[HSE] CdGa4P4Se (R3m): calculated smallest valence-to-conduction band gap at the same k-point = 2.085 eV
[TASK] NaIrSe2 (P-3m1): calculated smallest valence-to-conduction band gap at the same k-point = 1.672 eV
[TASK] Ge2SnS2Se4 (P3m1): calculated smallest valence-to-conduction band gap at the same k-point = 1.055 eV
[DD-r²SCANH] CsPOBrCl3 (P1): calculated smallest valence-to-conduction band gap at the same k-point = 5.957 eV
[SCAN0] ordered CdSe0.5Te0.5 (Pmc21): calculated smallest valence-to-conduction band gap at the same k-point = 2.362 eV
[DD-r²SCANH] Th3P4-type Hf3N4: calculated smallest valence-to-conduction band gap at the same k-point = 1.883 eV; vs expt.: band gap 1.8 eV (cubic Th3P4 type, nearly direct; spectroscopy combined with theory, soft X-ray spectroscopy)
[DD-RSH-CAM] 3R-MoSSe: calculated smallest valence-to-conduction band gap at the same k-point = 2.007 eV
[GW (G0W0 from HSE06)] TaS2H (R3m): calculated smallest valence-to-conduction band gap at the same k-point = 3.354 eV
[AM05] ordered Ge0.5Si0.5O2 (P2221), lattice fixed to that of SnSiO4: calculated smallest valence-to-conduction band gap at the same k-point = 3.747 eV
[HSE] orthorhombic perovskite LaInO3: calculated smallest valence-to-conduction band gap at the same k-point = 4.338 eV
[mTASK] SnHfSi2O8 (Cmm2): calculated smallest valence-to-conduction band gap at the same k-point = 4.556 eV
[DD-r²SCANH] SbS2 (C2/m), biaxial ε∥ = -0.5%, (001) plane: calculated smallest valence-to-conduction band gap at the same k-point = 1.288 eV